DFT results

compound  symmetry  case  method  result
ordered ZnSn0.5Ge0.5O3  R3  (0001)-plane biaxial strain: +1.6%  HSE06@PBE  theoretical energy gap 3.05 eV
LuAlN2  P4/mmm  lattice parameters set to GaAlN2 values  DFT (PBE)  theoretical energy gap 0.00 eV
Pt3Se2Te4  C2/m  C2/m order with 39% unlike pairs  PBE+D3(BJ)  average volume per atom 23.1 A^3/atom
ordered SrHf0.5Zr0.5O3  Pmna  -  MACE-MPA-0+D3(BJ) (machine-learned potential)  heat of formation -3.57 eV atom⁻¹
SnMoS2Se2  R3m  -  PBE+D3(BJ)  heat of formation -0.39 eV atom⁻¹
SnSSe  -  2D form  r2SCAN meta-GGA  theoretical energy gap 1.22 eV
Ti4W2CN  P-3m1  -  DFT (PBE)  theoretical energy gap 0.00 eV
lead iodide  -  2D form  rSCAN  VBM depth below vacuum 6.74 eV